Calculated properties

hexagonal GaN, B$_\text{Ga}$–B$_\text{Ga}$ center, charge +1, spin 1/2, about C1 symmetry, nucleus: N with 1 B at 1.60 Å and 2 Ga at 2.00 to 2.01 Å, with the most spin by hybrid DFT (HSE06) => atomic p spin population ρ$_{p}$ (PAW sphere) 0.539 electrons
β-Si$_{3}$N$_{4}$, Sb$_\text{N}$ center, charge -1, spin 1/2, on the N site with 3 Si at a mean 1.74 Å, about Cs symmetry, nucleus: N with 3 Si at 1.76 to 1.77 Å, 2.36 Å from the atom with the most spin by hybrid DFT (HSE06) (remark: this charge is never the stable one) => atomic p spin population ρ$_{p}$ (PAW sphere) 0.015 electrons
alpha-quartz SiO$_{2}$ (P3$_{2}$21, No. 154), V$_\text{O}$–C$_\text{Si}$ center, charge -1, spin 1/2, about C1 symmetry, nucleus: O with 1 C at 1.35 Å and 1 Si at 1.69 Å, 1.35 Å from the atom with the most spin by hybrid DFT (HSE06) => atomic p spin population ρ$_{p}$ (PAW sphere) 0.068 electrons
corundum (Al$_{2}$O$_{3}$), V$_\text{O}$–Mg$_\text{Al}$ center, charge 0, spin 1/2, about C1 symmetry, nucleus: O with 4 Al at 1.88 to 1.96 Å, 4.2 Å from the atom with the most spin by hybrid DFT (HSE06) => atomic p spin population ρ$_{p}$ (PAW sphere) 0.021 electrons
baddeleyite-type HfO$_{2}$, Mo$_\text{i}$ center, charge +2, spin 1, about Ci symmetry, nucleus: O with 1 Mo at 2.05 Å and 3 Hf at 2.16 to 2.20 Å, 2.05 Å from the atom with the most spin, mean of 2 alike by hybrid DFT (HSE06) (remark: the ground state is unsure) => atomic p spin population ρ$_{p}$ (PAW sphere) 0.045 electrons
bixbyite In$_{2}$O$_{3}$ (Ia$\bar{3}$, No. 206), V$_\text{In}$–Mg$_\text{In}$ center, charge 0, spin 1, on the In site with 6 O at a mean 2.18 Å and the In site with 6 O at a mean 2.19 Å, about C1 symmetry, nucleus: O with 1 O at 1.21 Å, 1.21 Å from the atom with the most spin by hybrid DFT (HSE06) => atomic p spin population ρ$_{p}$ (PAW sphere) 0.782 electrons
wurtzite AlN, As$_\text{Al}$ center, charge -1, spin 1/2, about Cs symmetry, nucleus: N with 3 Al at 1.82 to 1.83 Å, 2.49 Å from the atom with the most spin by hybrid DFT (HSE06) (remark: this charge is never the stable one) => atomic p spin population ρ$_{p}$ (PAW sphere) 0.136 electrons
rutile SnO$_{2}$, V$_\text{Sn}$–V$_\text{O}$ center, charge -1, spin 1/2, about C1 symmetry, nucleus: O with 2 Sn at 2.07 to 2.09 Å, with the most spin by hybrid DFT (HSE06) => atomic p spin population ρ$_{p}$ (PAW sphere) 0.727 electrons